First-principles data

Calculations on the nickel zinc germanide Ni<sub>2</sub>ZnGe (P4/mmm) with r²SCAN yield a wavelength of the dip in R(λ) of 400 nm and a reflectivity at the dip of 29 %. Calculations on ZrRuGa intermetallic (P-62m) with r²SCAN yield a wavelength of the dip in R(λ) of 440 nm and a reflectivity at the dip of 49 %.